Calculated properties

At the DD-RSH-CAM level, the point defect As_i in ferroelectric orthorhombic ZrO2 (remark: this charge state isn't settled) shows a nearest-neighbour As–O distance, charge state +5 of 1.79 Å, a nearest-neighbour As–O distance, charge state +3 of 1.71 Å and a nearest-neighbour As–O distance, charge state +1 of 1.80 Å.
According to hybrid DFT (HSE06), Ni on Si's site in 3C-SiC (F-43m) (in its lowest form at each charge) (remark: not checked against measurements) has a relaxation volume in charge state -1 with the Fermi level at the valence band maximum of 3.1 Å³, a relaxation volume in charge state -1 with the Fermi level at the conduction band minimum of 3.5 Å³, a dΔE_f/dε for (001) in-plane biaxial strain (positive in tension), q = -1, εF = 0 at the VBM of -59 meV/% and a dE_f/dε (uniaxial stress ∥ [110], tensile ε > 0, q = -1, EF = E_VBM) of -31 meV/%.
At the PBEsol with a finer k-mesh on r2SCAN+rVV10 geometries level, FE PbTiO3 (tetragonal, P4mm, (001) orientation) between the Rh-terminated faces of two RhAl(001) electrodes shorted together (17 cation planes thick, ending in TiO2, CsCl-type RhAl strained to fit the film, abrupt single-domain model) (remark: the same calculation in r2SCAN+rVV10 missed its lab check; the electrode is strained by up to 7.8%; carriers spilled into the film in r2SCAN+rVV10, so barriers and fields reflect a pinned band edge, not the interface; includes any change in the interface's bonding) shows a ferroelectric modulation of the electron barrier height (polarisation away from minus towards the electrode) of 0.93 eV.
According to DFT (r2SCAN), Al on Zn's site next to Mg on Zn's site in InGaZnO4 (P2/m) (Ga and Zn ordered in rows, charge +1) (remark: such values missed their lab check) has an initial-state chemical shift of the oxygen 1s binding energy for one atom 1.0 Å from the centre of the defect, referenced to the perfect lattice of 0.17 eV, an initial-state chemical shift of the oxygen 1s binding energy for one atom 2.4 Å from the centre of the defect, referenced to the perfect lattice of 0.57 eV, an initial-state chemical shift of the oxygen 1s binding energy for one atom 2.5 Å from the centre of the defect, referenced to the perfect lattice of 0.36 eV, an average change in oxygen 1s binding energy from its perfect-crystal value for 2 atoms 2.6 Å from the defect center (initial-state approximation) of 0.01 eV, an initial-state O 1s BE shift vs. pristine bulk (one atom at 2.7 Å from the defect center, lower-valued of 2 distinct environments there) of 0.51 eV and an initial-state O 1s core-level shift (CLS, binding-energy scale) from pristine bulk for one atom in the shell 2.7 Å from the defect center, higher in value of the shell's 2 site classes of 0.78 eV.
According to transition-state theory on optB88-vdW//r2SCAN+rVV10, the reaction O-H* + MoCl5 → O-MoCl4* + HCl at a full inhibitor layer of butylphosphonic acid (bound by BuPO3H2 + OH* → PC4H10O3* + H2O; 5.6 per nm²), less one molecule per cell, on Cu2O(100) with 5.6 bridging OH/nm² (model of native copper oxide) (1.43 nm² cell, gas at 10 Pa) (remark: not checked against measurements; a higher saddle may lie on the way; a surface atom is drawn up, over an unknown barrier; an unconfirmed saddle; its electronic state is in doubt; the adsorbed precursor is ionized, so this holds only at about one per cell; the reference layer relaxed to a lower form; with estimated vibrations) has a log10 of the net rate per site in s⁻¹ at 250 °C, ignoring competing reactions of -4.9, a log10 of the net rate per site in s⁻¹ at 400 °C, ignoring competing reactions of -3.2 and a log10 of the net rate per site in s⁻¹ at 550 °C, ignoring competing reactions of -2.1.
At the RPBE on r2SCAN+rVV10 geometries level, the W/o-Hf0.5Zr0.5O2/W stack in short circuit ((001)-oriented Pca2_1 film, (110)-oriented metal) (8 cation planes thick, ordered alloy, bcc W strained to fit the film, abrupt single-domain model, polarization counted from cubic fluorite, polarized from bottom to top, with one O moved from the film's outermost layer into the electrode at the bottom interface, one per 79 Å², neutral cell) (remark: not checked against measurements; the moved atom left the layer that it was put in; an unfinished lab check has two electrodes in the wrong order) shows an E(O moved into electrode) − E(O on its original site) of 3.57 eV.
At the rev-vdW-DF2 level, MoO2Cl2/c-TaN(100), clean surface, distorted (coverage 0.65 per nm², intact) (remark: the thin slab distorts; the surface is metastable, as it has a lower form) shows a shortest O(adsorbate)-Ta(surface) bond length of 1.93 Å.
According to r2SCAN on HSE06 geometries, the point defect Ge_i in diamond cubic Si (charge +1, spin 1/2, about C3v symmetry, nucleus: Si with 4 Si at 2.35 to 2.36 Å, 5.76 Å from the atom with the most spin, mean of 3 alike) (remark: this charge is never the stable one; probably depends on the cell's size) has an integrated spin magnetization in the atom's Voronoi volume of 0.004 electrons.
According to RPBE//r2SCAN+rVV10, the reaction Mg* + 2 F* + 2 Hacac(g) → Mg vacancy + Mg(acac)2(g) + 2 HF(g) at a top Mg atom (originally bonded to 5 F) on MgF2(110) (1.58 nm² cell) (remark: r2SCAN+rVV10 missed its lab check on which materials etch) has an overall reaction energy per atom removed of 3.16 eV.
At the ωB97X-D3(BJ) level, gaseous RhH(C2H4)CpI shows a magnitude of the dipole moment of 5.56 D.
At the HSE06-D3(BJ)//r2SCAN+rVV10 level, the reaction O-HfCl3* + H2O → O-HfCl2(OH)* + HCl (co-reactant's ligand exchange; following O-H* + HfCl4 → O-HfCl3* + HCl; the grafted Hf is bonded to one O and one OH of the surface) on α-cristobalite SiO2(101) with single silanols (one OH per surface Si) at 4.9 per nm² (1.63 nm² cell) (remark: r2SCAN+rVV10 missed its lab check on barriers) shows a forward reaction barrier from the adsorbed state of 1.05 eV, a ΔETS with reactants at infinite separation as reference of 0.10 eV, a ΔE‡_rev (adsorbed products) of 0.00 eV and an overall reaction barrier, maximum energy rise from any state to a subsequent state, including product desorption of 1.28 eV.
According to rev-vdW-DF2, an ordered monolayer of the aminosilane C22H49NSi (O-H* + R-SiMe2(NMe2) → O-SiMe2R* + HNMe2, R = octadecyl) on hydroxylated α-Al2O3(0001), with 15.3 bridging OH per nm² (2.56 molecules per nm², 2 per cell) has a no. of gauche bonds in tails of 0 per cell, a mean molecule–substrate bond count of 1 per molecule and a mean Si_ads–O_surf bond length of 1.67 Å.
At the LAK on r2SCAN geometries level, Nb-substituted ZnO (P63mc, Zn-site dopant fraction 6.25%, dopant concentration 2.6×10²¹ cm⁻³) (periodic array of neutral dopants, at the undoped r2SCAN lattice, no spin-orbit coupling) (remark: not checked against measurements) shows a mean energy of the lowest majority-spin Nb d level in the conduction band (above the valence band edge) of 2.41 eV, a bottom of the lowest majority-spin Nb d level in the conduction band (above the valence band edge) of 2.33 eV, a top of the lowest majority-spin Nb d level in the conduction band (above the valence band edge) of 2.51 eV, an occupation of the lowest majority-spin Nb d state in the CB of 100 % and a share on Nb of the lowest majority-spin Nb d level in the conduction band of 79 %.
According to rev-vdW-DF2, interstitial H at the coincidence interface of C54 TiSi2(001) with two sheets of graphene (one solute atom per 0.59 nm², matched at 1:4 surface cells, rotated by 0.1°, graphene strained by -2.8% and -3.4%, with a the shortest axis and c the longest) (remark: the same calculation in r2SCAN missed its lab check; an idealized interface, with no sites tried inside the graphene) has a Rice-Wang strengthening energy per solute atom (negative if embrittling) with the solute on the graphene fracture surface of 1.65 eV.
At the rev-vdW-DF2 level, H adatom on the Ir(111) surface with an initial O areal density of 7.8 nm⁻² (1.03 nm² cell) shows a shortest adsorbate-to-substrate H–Ir bond distance of 1.60 Å.
At the r2SCAN on HSE06 geometries level, the point defect Si_Hf in HfO2 (Pca21) (charge -1, spin 1/2, about C1 symmetry, nucleus: O with 1 Si at 1.68 Å and 2 Hf at 2.17 to 2.22 Å, 1.68 Å from the atom with the most spin) (remark: the electron may be partly the host's own; the sign means little, as η is near 1) shows a ¹⁷O quadrupole coupling constant of 3.10 MHz.
According to optB88-vdW//rev-vdW-DF2, the decomposition of surface-bound CH4 to surface-bound CH3 and H on Mo(321) with 5.4 coadsorbed C atoms per nm² (1.11 nm² cell) (remark: the same calculation in rev-vdW-DF2 missed its lab check on clean surfaces' barriers; the layer has a lower arrangement that the search missed; the surface itself rearranges; counts from the reactant's rearranged layer; it binds differently on the clean surface) has a ΔΔE_TS (covered − clean, each vs. gas phase) of -0.36 eV.
At the RPBE level, 3-atom platinum cluster on the (111) surface of aluminum (lowest form found, unreacted with the surface) (remark: the same calculation in r2SCAN+rVV10 missed its lab check) shows an Eb = [n E_adatom/slab − E_cluster/slab − (n − 1) E_slab]/n of 0.08 eV, a dissociation energy for loss of one atom as an isolated adatom of 0.22 eV, an excess energy per atom relative to the bulk metal of -0.88 eV and an Eb = (E_slab + n E_atom − E_cluster/slab)/n of 5.71 eV.
According to r2SCAN+rVV10, lone Cr atom on a substrate-free pristine 1T-HfSe2 single layer (at the transition state for passing through) has a magnitude of z relative to the sheet midplane of 0.20 Å, a Bader charge on the Cr atom of 0.73 e, a distance of closest approach between Cr and Se atoms of 2.42 Å, a distance of closest approach between Cr and Hf atoms of 2.59 Å and a sheet deformation energy of 2.84 eV.
At the PBE0-D3(BJ)//ωB97X-D3(BJ) level, the gas-phase dissociation Rh(C5Me5) → Rh + C5Me5 (remark: not checked against measurements; a ground state's spin is unsure; an atom's spin-orbit lowering may be too small) shows a ΔE_diss(0 K) of 2.83 eV.
At the harmonic transition-state theory on r2SCAN+rVV10//rev-vdW-DF2 level, the reaction Al(Me-amd)(CH3)2* → Al(CH3)2* + Me-amd* on Al-terminated RuAl(100) (Me-amd: N,N'-dimethylacetamidinate) (remark: the same calculation in rev-vdW-DF2 missed its lab check on barriers) shows a base-10 logarithm of the forward reaction rate constant in s⁻¹ at 200 °C of 6.4, a base-10 logarithm of the forward reaction rate constant in s⁻¹ at 300 °C of 7.9, a base-10 logarithm of the forward reaction rate constant in s⁻¹ at 400 °C of 9.0, a log10 of the reverse rate coefficient in s⁻¹ per surface site at 300 °C, for unit coverages of the reacting species of 7.2 and a log10 of the reactive sticking coefficient at 300 °C of 0.0.
At the transition-state theory on r2SCAN+rVV10 level, FC6H4NH2 adsorbed on clean (110) surface of tungsten (1.13 nm² cell, gas at 10 Pa) shows a log10(equilibrium coverage) of the molecularly adsorbed species at 250 °C, as a fraction of sites and with reactions neglected of 0.0.
According to hybrid DFT (HSE06), the peroxide state of self-trapped holes (charge +2) in amorphous In-Zn oxide with cation ratio In:Zn = 1:1 (on atoms within a few Å of an O site at the top of the valence band, originally bonded to Zn at 1.90 Å, Zn at 1.92 Å, In at 2.13 Å) (remark: a learned potential made the glass; not checked against measurements, and a related check on crystals missed; a single hole may be bound too weakly; one site in one model; includes a lasting rearrangement of the glass) has a (2+/1+) thermodynamic transition level below the conduction band edge of 0.81 eV and a (2+/1+) thermodynamic transition level above the valence band edge of 1.14 eV.
According to DFT (r2SCAN), S on N's site next to interstitial N in wurtzite AlN (P63mc) (charge 0) has an average Bader charge of 2 Al atoms 4.8 Å from the defect center of 2.40 e.